cubic terbium titanate (No. 227) | r2SCAN meta-GGA (remark: 4f levels left out) | energy above hull (E_hull): 16 meV/atom | ρ_calc: 6.74 g/cm^3; vs lab value: density 6700 kg/m³